DFT results

- (101)-oriented alpha-cristobalite SiO2 with a silanol number of 4.9 OH/nm2 (all single silanols), reaction O-H* + NbF5 → O-NbF4* + HF (first ligand exchange), 1.63 nm² cell: r2SCAN+rVV10 vacuum-referenced highest occupied level of the reacted slab once any volatile product has desorbed -8.34 eV, position of the reacted slab's lowest empty electronic state relative to E_vac after release of any product gas -4.15 eV, change in outward dipole moment per cell from the pre-reaction to the post-reaction surface (any gaseous product removed) -0.15 e Å